rhombohedral GeMgO6Sn2 [#146] by HSE06 → calculated band-gap energy 3.00 eV
rhombohedral GaIn3O6 [#146], (0001)-plane biaxial strain: -2% by HSE06@PBE → calculated band-gap energy 3.07 eV
monoclinic BiGe2Sc3Te8 [#6] by PBEsol → calculated band-gap energy 0.00 eV
rhombohedral MnO3Zn [#155] by HSE06 → calculated band-gap energy 3.03 eV
trigonal Cl6PbSi [#149], +2.25% [11-20]/[0001] shear strain by GW (G0W0@PBE) → calculated band-gap energy 5.57 eV
W2Al5N7 [P-6m2], on the lattice of W2Mo5N7 by r²SCAN → calculated band-gap energy 0.00 eV
cubic Ir2O7Pb2 [#227], (111)-plane biaxial strain: +2% by PBEsol (remark: doubtful: the gap is so narrow that the bands may be crossed or inverted) → calculated band-gap energy 0.12 eV
trigonal AlGa4In3S8 [#156] by PBE+D3(BJ) → calculated band-gap energy 1.23 eV
NaLiS2 [P63/mmc], +3% biaxial strain in the (0001) plane by RPBE → calculated band-gap energy 1.17 eV
HfPtSi [F-43m], +3% uniaxial strain along [001] by HSE06@PBE → calculated band-gap energy 1.36 eV
Pb3C2Ge [Cmc21], at 2 GPa by TPSS → calculated band-gap energy 0.00 eV
tetragonal SnS2 (stannic sulfide) [#122], (001)-plane biaxial strain: +1.2% by HSE06@PBE → calculated band-gap energy 2.87 eV; vs observed: unstrained SnS2 (berndtite, P-3m1): band gap = 2.1 eV